{"formula": "Y2Sc6AlGaN10", "sg": "C2", "xc": "DFT-r2SCAN", "remark": "doubtful: the cell and its end members may not have kept one structure", "alloy formation enthalpy from the Imm2 parent compounds YSc3GaN5 and YSc3AlN5 [meV per atom]": -2.540}